Computed values

Mo cluster with 6 atoms on Ir(111), most stable structure located, not reacted with the substrate; PBEsol (remark: the same calculation in r2SCAN+rVV10 missed its lab check; rests on an intact structure that is metastable against reacting with the surface); energy to split into adsorbed clusters of 4 and 2 atoms: 1.11 eV
Ag segregated at the Σ5 (310)[001] symmetric tilt grain boundary in fcc Rh, preferred segregation site, areal solute density 1/0.91 nm⁻²; r2SCAN; shortest Ag-Rh distance from the solute: 2.71 Å; Bader charge of the Ag solute: 0.12 e; Voronoi volume of the Ag solute: 17.0 Å³
regular In-O bond near the interface of amorphous Al2O3 on cubic bixbyite (Ia3̄) In2O3(001), 0.6 Å into the bixbyite In2O3 from interface 2, total charge 0, reaction: In-O + H2 → In-H + H-O; r2SCAN (remark: one path at one site in one model; the end is hardly a minimum; only H's modes are counted; not checked against measurements); zero-point correction to the forward barrier (with hydrogen): -0.032 eV; zero-point correction to the forward barrier (with deuterium): -0.022 eV; zero-point correction to the reverse barrier (with hydrogen): -0.085 eV; zero-point correction to the reverse barrier (with deuterium): -0.060 eV; zero-point correction to the reaction energy (with hydrogen): 0.053 eV; zero-point correction to the reaction energy (with deuterium): 0.038 eV
InGaZnO4 (amorphous, low density, 5.24 g/cm³), In atom (bonded to 6 O; 3.62 Å from the defect) at interstitial H (charge +1; as a hydroxyl; nearest metals Zn at 2.6 Å, Zn at 2.6 Å, In at 2.8 Å, In at 2.9 Å and Ga at 3.2 Å); LAK on r²SCAN geometries (remark: such values missed their lab check, which had only other elements; a learned potential made the glass); quadrupole coupling C_Q of ¹¹⁵In: 125 MHz